RbLi2PuCl6 (space group R-3, rhombohedral) by r2SCAN+U => band centre from the valence band top (filled shells, Cl 3p) -2.80 eV
TlSrTeI (space group R3m, rhombohedral) by r2SCAN+rVV10 => band centre from the valence band top (filled shells, Te 5p) -1.19 eV, electrons per atom (filled shells, I 5p) 5.6, band centre from the valence band top (filled shells, I 5p) -2.56 eV
MnInTiSe3 (space group P21/m) by r2SCAN meta-GGA => band centre from the valence band top (filled shells, Ti 3d) -2.33 eV, electrons per atom (filled shells, Se 4p) 4.7, band centre from the valence band top (filled shells, Se 4p) -3.43 eV
La2AuGaTe5 (space group Cmc2_1, orthorhombic) by r2SCAN+rVV10 => band centre from the valence band top (filled shells, Ga 4s) -6.84 eV, electrons per atom (filled shells, Ga 4p) 1.9, electrons per atom (filled shells, Te 5s) 1.7, band centre from the valence band top (filled shells, Te 5s) -11.10 eV, electrons per atom (filled shells, Te 5p) 4.4, band centre from the valence band top (filled shells, Te 5p) -2.49 eV
Cs2TlMgCl5 (space group Immm) by r2SCAN+rVV10 => band centre from the valence band top (filled shells, Cl 3p) -1.05 eV
TlNdP2S7 (space group P2_1/c, monoclinic) by r2SCAN+rVV10 => band centre from the valence band top (filled shells, S 3p) -2.30 eV
MgInVCl6 (space group C2, monoclinic) by r2SCAN+U+rVV10 => band centre from the valence band top (filled shells, Cl 3p) -3.23 eV
MgCdSi2As4 (space group I-4) by r2SCAN meta-GGA => band centre from the valence band top (filled shells, As 4p) -2.52 eV
TlBiSnTe3 (space group P2_1/m, monoclinic) by r2SCAN+rVV10 => band centre from the valence band top (filled shells, Te 5p) -2.52 eV
Ba4In2Te2S5 (space group P4/mbm, tetragonal) by r2SCAN+rVV10 => band centre from the valence band top (filled shells, Te 5s) -10.19 eV, electrons per atom (filled shells, Te 5p) 4.6, band centre from the valence band top (filled shells, Te 5p) -1.61 eV, electrons per atom (filled shells, S 3p) 5.2, band centre from the valence band top (filled shells, S 3p) -1.58 eV
RbPbVS4 (space group P21/m) by r2SCAN+rVV10 => band centre from the valence band top (filled shells, V 3d) -2.20 eV, electrons per atom (filled shells, S 3p) 4.6, band centre from the valence band top (filled shells, S 3p) -1.74 eV
RbLaGeSe4 (space group P2_1, monoclinic) by r2SCAN+rVV10 => band centre from the valence band top (filled shells, Ge 4s) -9.37 eV, electrons per atom (filled shells, Ge 4p) 2.3, electrons per atom (filled shells, Se 4p) 4.6, band centre from the valence band top (filled shells, Se 4p) -1.77 eV